{"compound": "zinc-blende AlN", "system": "sheared by +1.2% between the [001] and [110] axes", "method": "r2SCAN", "E_strained − E_unstrained [meV atom⁻¹]": 0.921, "shearing stress [GPa]": 2.359}
{"compound": "Au2AgIn2Sn", "space_group": "P-4m2, No. 115", "system": "-0.75% (001) biaxial strain", "method": "HSE06", "volume [Å³ per atom]": 23}